Computed values

MoCl5 adsorbed on a full inhibitor layer of bis(dimethylamino)dimethylsilane (bound by SiMe2(NMe2)2 + H* → SiC4H12N* + C2H7N; 2.0 per nm²) on amorphous TiO2 film surface with an areal OH density of 4.1/nm² (1.46 nm² surface unit cell) was studied in r2SCAN+rVV10 (remark: one patch of a glass that a learned potential made; the adsorbed precursor is ionized, so this holds only at about one per cell), where its minimum Cl(molecule)–Ti(surface) distance equals 3.34 Å, its z(Mo, precursor) − z(top heavy atom, undisturbed layer) equals 0.0 Å and its Bader net charge of the adsorbate equals -0.46 e.
Within r2SCAN+rVV10, HfCl4 adsorbed on a full inhibitor layer of butanal (bound by butanal → C4H7O* + H*; 3.8 per nm²) on bare C54-TiSi2(001) slab (1.57 nm² surface unit cell) (remark: the inhibitors move aside, over an unknown barrier; the slab has a lower form) is found to have a minimum Cl(molecule)–Ti(surface) distance of 2.52 Å, a shortest Hf–O distance between the molecule and an inhibitor (Hf in the molecule, O in the inhibitor) of 2.04 Å, a z(Hf, precursor) − z(top heavy atom, undisturbed layer) of -2.0 Å and a Bader net charge of the adsorbate of -0.13 e.
MoCl5 adsorbed on a full inhibitor layer of trimethoxy(phenyl)silane (bound by SiPh(OMe)3 → SiC8H11O2* + CH3O*; 1.1 per nm²), less one molecule per cell, on clean TiN(100) (1.78 nm² surface unit cell) was studied in r2SCAN+rVV10, where its minimum Cl(molecule)–Ti(surface) distance equals 2.45 Å, its z(Mo, precursor) − z(top heavy atom, undisturbed layer) equals -0.9 Å and its Bader net charge of the adsorbate equals -1.62 e.